| Compound | Symmetry | System | Method | Result |
|---|---|---|---|---|
| Co2Ni | I4/mmm | - | r2SCAN | bulk modulus 213 GPa |
| Ta3AsTe3 | P63/m | (12-31) surface | r2SCAN+rVV10 | surface formation energy 0.91 J/m2 |
| Heusler ScCu2Ga | #225 | - | PBEsol | shear modulus 46 GPa; modulus of elasticity 121 GPa |
| Ca4Al15 (01-15) | #166 | - | r2SCAN | surface formation energy 0.65 J/m2 |
| LiNi5Si3 | #193 | - | r2SCAN | enthalpy of formation -0.44 eV atom⁻¹ |
| η2-CuAl | - | - | r2SCAN | elongation of the equilibrium morphology 1.06; flatness of the equilibrium crystal shape 1.06; Wulff area ratio A_{hkl}/A_total for the dominant form 19 %; Wulff-shape surface energy Σγ_hkl A_hkl/ΣA_hkl 1.458 J/m2; energy of formation of a 5 nm nanocrystal -0.081 eV atom⁻¹; sphericity of the Wulff shape 0.95 |
| Heusler Fe2TiSi | - | - | r2SCANh | V/N 11.1 Å³ per atom |
| Ag4Ir3BS8O32 | #12 | - | HSE06 | computed bandgap energy 3.74 eV |